Computed values

Task: estimate the HSE03 result for GeO8SiZr2 (Imm2, no. 44).
Answer: theoretical band gap 3.9 eV